Calculated properties

With r²SCAN, we obtain for Cd₆Se₄TeS in Cm, #8 a density of 5.446 g/cm³, a mean distance to the nearest neighbour of 2.631 Å, a lattice constant a of 22.61 Å, a lattice constant b of 4.359 Å, a lattice constant c of 7.544 Å and a β of the conventional cell of 109.4 °.